4H-Ge(10-10) slab, 6.9-Å-thick slab passivated with hydrogen | GGA-PBEsol | theoretical smallest direct gap 0.981 eV
Ge2N2O(110) slab in No. 36, d_slab = 4.9 Å | vdW-DF-cx | theoretical smallest direct gap 2.163 eV
rocksalt NaH(001) slab, d_slab = 12.0 Å | HSE06@PBE | theoretical smallest direct gap 4.875 eV
ordered Ga0.2Al0.8P in No. 119 | HSE06 hybrid DFT | theoretical smallest direct gap 2.427 eV